First-principles data

crystal & symmetry & case & functional & result \\
\hline
Cs$_{2}$Pd$_{3}$Te$_{4}$ & Fmmm & H at an interstitial site (H$_\text{i}$) & r2SCAN+rVV10, against HSE06's band edges & donor energy level below the bottom of the conduction band 0.51 eV; ionisation energy of the defect's deepest level with respect to the closer band edge 0.51 eV; ΔE$_{form}$(H_i, q = +1) at the VBM 1.11 eV \\
orthorhombic BeSiN$_{2}$ & Pna2$_{1}$ & B substituting for Si (BSi) & r2SCAN, against HSE06's band edges & donor energy level below the bottom of the conduction band 5.33 eV; B acceptor level above the valence band maximum 1.17 eV; ionisation energy of the defect's deepest level with respect to the closer band edge 1.17 eV \\
ZnBeTe2 & Pmc21 & interstitial H & r2SCAN, against HSE06's band edges & donor energy level below the bottom of the conduction band 1.86 eV; acceptor ionization energy 0.60 eV; ionisation energy of the defect's deepest level with respect to the closer band edge 0.60 eV; ΔE$_{form}$(H_i, q = +1) at the VBM 1.48 eV \\
TiOsO$_{3}$ & R$\bar{3}$ & N substituting for O (NO) & r2SCAN+rVV10, against HSE06's band edges & donor energy level below the bottom of the conduction band 0.71 eV; acceptor ionization energy 0.94 eV; ionisation energy of the defect's deepest level with respect to the closer band edge 0.71 eV; acceptor PL peak energy 0.70 eV; classical capture barrier 0.49 eV \\
La$_{2}$Zr$_{2}$O$_{7}$ pyrochlore & - & Cu at an interstitial site (Cu$_\text{i}$) & r2SCAN, against HSE06's band edges & donor energy level below the bottom of the conduction band 1.12 eV; ionisation energy of the defect's deepest level with respect to the closer band edge 1.91 eV; acceptor ionization energy 4.49 eV \\
CuGaSiTe$_{4}$ & I$\bar{4}$ & Sb substituting for Te (SbTe) & r2SCAN, against HSE06's band edges & donor energy level below the bottom of the conduction band 1.18 eV; acceptor ionization energy 0.49 eV; ionisation energy of the defect's deepest level with respect to the closer band edge 0.49 eV \\
Sr$_{2}$GaTaO$_{6}$ & I4/m & La substituting for Sr (LaSr) & r2SCAN, against HSE06's band edges & donor energy level below the bottom of the conduction band 0.82 eV; ionisation energy of the defect's deepest level with respect to the closer band edge 0.82 eV \\
Cs$_{4}$NbAlSb$_{4}$ & I222 & H at an interstitial site (H$_\text{i}$) & r2SCAN+rVV10, against HSE06's band edges & donor energy level below the bottom of the conduction band 0.62 eV; acceptor ionization energy 0.21 eV; ionisation energy of the defect's deepest level with respect to the closer band edge 0.21 eV; ΔE$_{form}$(H_i, q = +1) at the VBM 1.24 eV \\